DFT results

Q: What does HSE give for the S–N complex (SO–NO) in wurtzite zinc oxide (space group P6_3mc, hexagonal) (net charge 0, electron spin 1/2, roughly Cs local symmetry)?
A: The N↑ − N↓ summed over all N atoms is 0.68 electrons, the N↑ − N↓ summed over all O atoms is 0.09 electrons, the N↑ − N↓ summed over all S atoms is 0.11 electrons and the N↑ − N↓ summed over all Zn atoms is 0.12 electrons.

Q: What does DD-PBE0 on HSE06 geometries give for vanadium substituting for Si in beta-silicon nitride (net charge -2, electron spin 3/2, roughly Cs local symmetry)?
A: The N↑ − N↓ summed over all N atoms is 0.31 electrons, the N↑ − N↓ summed over all Si atoms is 0.19 electrons and the N↑ − N↓ summed over all V atoms is 2.50 electrons.